DFT results

Crystal; Symmetry; System; Theory; Remark; Result
amorphous Al2O3/amorphous SiO2 heterostructure; -; "O atom (bonded to 1 H at 1.00 Å and 2 Al at 1.85 to 1.92 Å; bonded to the added H; 2.6 Å into the amorphous Al2O3 from the interface) at an O vacancy with added 2 H (charge +2; 1.8 Å into the amorphous Al2O3 from the interface) in a stack"; HSE06 ΔSCF; "atoms' shifts narrowly missed their lab check; one small model of the interface; includes a wider rearrangement of the stack"; O 1s BE shift vs. the same atom without the defect 2.60 eV
trigonally bonded (sp²) a-BN; -; reaction B-N + HBr → B-Br + H-N of one molecule with one B-N bond, one bond chosen as representative, 1.48 Å long, coordination 3 N at the attacked B and 3 B at the leaving N, angles to the bond at that N 105° and 108°; r2SCAN+rVV10; "this method missed its lab check on reaction energies; the glass is a bond-switching model"; overall reaction energy from the free gas molecule and guest-free glass to the product (negative if downhill) 2.23 eV
Gd,Si-codoped m-Hf0.5Zr0.5O2 (P21/c), 6.25% Gd and 3.12% Si per cation site, compensating V_O on 1.56% of O sites; -; zero pressure, one Zr15Hf14Gd2SiO63 SQS; hybrid DFT (HSE06); "not checked against measurements; 4f levels left out"; calculated band gap Eg (counting any defect levels) 5.5 eV
In-Ga-Zn oxide (amorphous, 5:1:6 metal atomic ratio); -; O atom (bonded to 2 Ga and 1 Zn at 1.81 to 1.95 Å), quenched, defect-free, sample ID 7; r2SCAN with semicore states; "such values missed their lab check; a learned potential made the glass"; C_Q(¹⁷O) 5.43 MHz
single Sb adatom on bare CoSi2(111), ending in a Si-Co-Si trilayer; -; -; transition-state theory on r2SCAN+rVV10; this method missed its lab check on barriers; "single-path hopping rate in the most favorable direction at 25 °C 170 s⁻¹; single-path hopping rate in the most favorable direction at 100 °C 18000 s⁻¹; single-path hopping rate in the most favorable direction at 250 °C 3.7e+06 s⁻¹; single-path hopping rate in the most favorable direction at 400 °C 7e+07 s⁻¹"
Be-doped BAs (F-43m, 6.25% of B sites substituted, 2.3×10²¹ cm⁻³); -; periodic neutral impurities, r2SCAN lattice of the undoped host, spin-orbit coupling neglected; LAK on r2SCAN geometries; the same calculation in HSE06 missed its lab check; "m*_opt (holes) 0.395 m0; ωp (unscreened) 2.82 eV"
polar o-phase (Pca21) ZrO2 (011) film with 8 layers of metal ions and vacuum on both sides; -; top and bottom surfaces each with 1 NH replacing oxygen per 38 Å² cell, polar direction c; r2SCAN+rVV10; "not checked against measurements; includes the effect of the field from its faces' net charge; the bare film is only metastable; it may have no barrier to the lower form; only metastable"; reaction energy ΔE per replacement of O with NH on the pristine film, consuming NH3 and releasing H2O (negative if favourable) 1.105 eV
Ru(0001) surface with a (2×2) overlayer of O in hcp hollows at 0.25 ML coverage; -; gain peak (mostly the antisymmetric C-H stretch of CH3 bonded to Pt) in the infrared difference spectrum (after less before, reacting groups only, field normal to the surface, 20 cm-1 line width) of the step Pt(MeCp)Me3 → Pt(MeCp)Me2* + Me*, in-plane cell area of 1.0 nm²; r2SCAN+rVV10; "such values missed their lab check in r2SCAN+rVV10; the product may have lower forms"; harmonic frequency 3091 cm-1
ordered Hf0.5Zr0.5O2; Pc; point defect Sr(Hf), polar orthorhombic phase, Hf and Zr in alternate (001) planes, charge -1, spin 1/2, about C1 symmetry, nucleus: Hf with 7 O at 2.04 to 2.25 Å, 3.15 Å from the atom with the most spin; PBEsol on HSE06 geometries; "this charge is never the stable one; the isotropic part lacks core polarization"; "isotropic hyperfine coupling constant of ¹⁷⁷Hf -6.23 MHz; ¹⁷⁷Hf anisotropic hyperfine parameter b (A∥ = a + 2b) -0.24 MHz"
excess Co atom in non-crystalline TiSi2O6; -; mean over the most stable site of each cell; DFT (r2SCAN); "not checked against measurements; a learned potential made the glass; charge or spin leaves the guest in some cells"; "ε(2+/+) − Ev 2.37 eV; ε(+/0) − Ev 3.20 eV"
trigonal Ta2C; P-3m1; Na diffusion via vacancies, substitutional on the Ta site, paired with V_Ta; DFT (r2SCAN); this method missed its lab check; extrinsic diffusion activation energy (fixed vacancy concentration) 2.78 eV
amorphous ternary oxide containing indium and zinc in a mole ratio of 1 to 5; -; "O atom (bonded to 4 Zn; 2.69 Å from the defect) at interstitial H (charge +1; as a hydroxyl; nearest metals Zn at 2.4 Å, Zn at 2.5 Å, Zn at 2.5 Å, Zn at 2.6 Å and Zn at 2.6 Å)"; DFT (r2SCAN); "such values missed their lab check; a learned potential made the glass; includes a lasting rearrangement of the glass"; "C_Q(¹⁷O) -1.56 MHz; electric field gradient asymmetry parameter 0.46"
amorphous In-Ga-Zn oxide (In:Ga:Zn = 2:1:2); -; Zn atom (bonded to 4 O at 1.98 to 2.11 Å), defect-free, quenched sample 6; r2SCAN with semicore states; "such values missed their lab check; a learned potential made the glass"; ⁶⁷Zn quadrupolar coupling constant C_Q 27.1 MHz
gas-phase reaction MoH2Cp2 + Si(OCH3)(OSiH3)3 → MoH(CH3O)Cp2 + SiH(OSiH3)3; -; "second reactant: a molecular model of a methoxy group; surface modeled: silica"; ωB97M-V//ωB97X-D3(BJ); -; "Eckart tunneling correction factor for the highest transition state at 100 °C 1.1; Eckart tunneling correction factor for the highest transition state at 200 °C 1; Eckart tunneling correction factor for the highest transition state at 300 °C 1; Eckart tunneling correction factor for the highest transition state at 400 °C 1"
diffusion of the Si self-interstitial along the coincidence interface of tetragonal MoSi2(110) with β-Si3N4(0001); -; domain-matched at 3:1 surface unit cells, 29.9° twist, Si3N4 carrying strains of 3.1% and 2.8%; DFT (PBEsol); "the same calculation in r2SCAN missed its lab check; an idealized interface; may depend on the cell's width"; migration barrier in the easiest direction minus the bulk's, plus the segregation energy -4.23 eV
the reaction Ir(CH2CHCH2)3* → Ir(CH2CHCH2)2* + CH2CHCH2* on Ir(211) precovered with 2.2 CH2CHCH2 per nm²; -; 1.82 nm² cell; harmonic transition-state theory on r2SCAN+rVV10//rev-vdW-DF2; "the same calculation in rev-vdW-DF2 missed its lab check on clean surfaces' barriers; may be too fast, as any rise to the separated fragments isn't counted"; "log10 of the forward rate constant in s⁻¹ at 200 °C 7.2; log10 of the forward rate constant in s⁻¹ at 300 °C 8.2; log10 of the forward rate constant in s⁻¹ at 400 °C 9.0; log10(reaction probability per collision from the gas) at 300 °C, site blocking by the layer ignored 0.0"